DFT results

We ran LAK on Ti3Zr2N5 in C2/m (remark: doubtful: the k-mesh, or the interpolation on it, may be too coarse) and found that its electronic density of states near the Fermi level (within about 0.4 eV) is 0.395 states/eV per atom.

We ran DFT-PBEsol on B$_{C}$ in HfZr$_3$CN$_3$ in #156 (substituted fraction x = 1/4) and found that its electronic density of states near the Fermi level (within about 0.4 eV) is 0.271 states/eV per atom.